Simulation summary

SG4 predicts that the (010) surface plane of AgFeY₃ (P2₁/m) (5.7 Å slab) has a work function Φ of 2.82 eV. DFT-HSE06 gives the (0001) surface plane of hexagonal lanthanum bromide (15.6 Å slab) a ⟨d_NN⟩ of 3.023 Å, a slab thickness between the outermost nuclei of 14.00 Å and a shortest interatomic contact of 2.930 Å. SevenNet-0 (machine-learned potential) gives AlCa₂Sr (P4mm) a formation energy per atom of -0.06 eV per atom. DFT-HSE06 predicts that the (10-11) surface of AuAg (P-3m1) (9.6 Å film) has a density of states within about 0.2 eV of the Fermi energy of 0.270 states/eV per atom. HSE12s gives CuGeAsS (R3m) (remark: doubtful) a calculated band-gap energy of 0.55 eV. DFT-PBEsol predicts that the (100) surface of BiGaO3 (Pnma) (8.4 Å film) has an E_vac − E_CBM of 3.42 eV. DFT (LDA) gives Pb_Ga (site 2 of 3) in AlGaO₃ (Cm) (1 out of 9) a total spin magnetic moment of the cell of 0.926 Bohr magnetons and a highest spin moment of any atom of 0.408 Bohr magnetons. PBEsol+DMFT predicts that Cu₂Pd₃W (P4/mmm) has a maximum PM-phase persistent d-shell moment of 0.015 Bohr magnetons, a largest instantaneous d-shell magnetic moment of 0.750 Bohr magnetons and a quasiparticle mass renormalization of 1.011. BEEF-vdW gives the (001) surface of La2Au4Ag3 (Fmmm) (21.7 Å film) (remark: doubtful: it includes the strain energy of another functional's geometry) a surface energy γ of 0.80 J m⁻². N12 gives NiIrRa₂O₆ (Fm3̄m) (remark: doubtful: the moment doesn't fit the electron count, so bands are partly filled on this k-mesh) a highest spin moment of any atom of 1.510 Bohr magnetons. r²SCAN+D3(BJ) predicts that the (101̄1) surface plane of alpha-quartz germanium dioxide (P3₁21) (13.8 Å slab) has a surface energy γ of 1.64 J m⁻². rMS-RPBEl gives Ca_Mg (next to 1 Al, 4 Cu and 8 Mg) in AlCuMg₂ (P4mm) (1 out of 16) a density of states within about 0.4 eV of the Fermi energy of 0.345 states/eV per atom. When LiLuF4 (I41/a) is measured, the density is 6.186 g/cm³ (scheelite, 300 K) and a = 5.132, c = 10.59 Å (scheelite type). DFT-PBEsol predicts that lithium lutetium fluoride (I4₁/a) has a crystallographic density D_x of 6.219 g cm⁻³, a ⟨d_NN⟩ of 1.941 Å, an a-axis length of 5.122 Å, a lattice parameter c of 10.50 Å and a Lu–neighbour distance averaged over the 8 closest atoms of 2.233 Å. DFT-HSE06 predicts that the (010) surface plane of Mo₂BaF₈ (Immm) (8.3 Å slab) (remark: not the ground state) has an ionization energy of 6.41 eV. DFT (LDA) gives Cd₂NaCsSb₂ (P3̄m1) a density of states within about 0.2 eV of the Fermi energy of 0.076 states/eV per atom. DFT-r2SCAN gives the (100) surface plane of Sn₆Au₂Pd (C2/m) (20.2 Å slab) a density of states within about 0.2 eV of the Fermi energy of 0.434 states/eV per atom. r²SCAN+rVV10 gives Pt₂Se₃Te (P2/m) a density of states within about 0.4 eV of the Fermi energy of 0.282 states/eV per atom. DFT-PBEsol gives NiMnSc₂O₆ (P2₁/c) (remark: not the ground state) a highest spin moment of any atom of 2.573 Bohr magnetons. MACE-MPA-0 (machine-learned potential) predicts that Re substituting for Pt in PtCu3 (Pm-3m) (1 in 8) has a ΔE_sub of 2.56 eV. DFT-r2SCAN gives ZrAg₂K₂Te₄ (C222) a formation energy per atom of -0.90 eV per atom. DFT-HSE06 predicts that the (112̄0) surface plane of Cd₄NaAs₃ (R3̄m) (11.1 Å slab) has a calculated minimum direct energy gap of 0.246 eV. DFT-PBEsol predicts that V_Yb (q = 0) in AuNi₄Yb (F4̄3m) (24-site supercell) (remark: doubtful) has a density of states within about 0.4 eV of the Fermi energy of 2.900 states/eV per atom and a total spin magnetic moment of the cell of 1.365 Bohr magnetons. r²SCAN+rVV10 gives V_Ga (q = 0) in GaCoSc₂ (P4/mmm) (32 atoms per supercell, pure elements as reference) (remark: doubtful: it includes the strain energy of another functional's geometry) an E_f of 2.03 eV. DFT-PBEsol gives InIr₂Sc (P4/mmm) a density of states within about 0.4 eV of the Fermi energy of 0.232 states/eV per atom. HSEsol gives the (101) surface plane of Rh₃Si (I4/mcm) (8.6 Å slab) a calculated band-gap energy of 0.00 eV. r²SCAN+rVV10 gives Zn₃Y₃InMg₂ (Amm2) a density of states within about 0.4 eV of the Fermi energy of 0.578 states/eV per atom. DFT-r2SCAN predicts that Y_Ag (q = 0) in Ag₆Y₂Ca (P6/mmm) (27-site supercell) has a mean radial displacement of the defect's first coordination shell (positive outward) of 0.015 Å and a largest host-atom relaxation distance of 0.364 Å. r²SCAN+rVV10 predicts that V_Cs (q = 0) in NiCdCs₂F₆ (Fm3̄m) (30 atoms per supercell, pure elements as reference) (remark: not the ground state; doubtful: the run may have ended in a false, metastable or unconverged electronic or spin state) has an E_f of 5.94 eV. SOGGA predicts that Pb substituting for Sb in a sheet of ScSbSe3 (1 in 4) (remark: doubtful) has a work function Φ of 5.64 eV. DFT-r2SCAN gives C_Si (q = 0) (next to 3 C) in Si₃C (P3̄m1) (32-site supercell) a mean radial displacement of the defect's first coordination shell (positive outward) of -0.062 Å and a largest host-atom relaxation distance of 0.325 Å. DFT-HSE06 predicts that the (100) surface plane of ZnMgSe₂ (Pna2₁) (10.6 Å slab) has a surface energy γ of 0.38 J m⁻². WC predicts that V_Hf (q = 0) in AlFe₄Hf (F4̄3m) (24 atoms per supercell, pure elements as reference) (remark: doubtful: it includes the strain energy of another functional's geometry) has an E_f of 4.40 eV.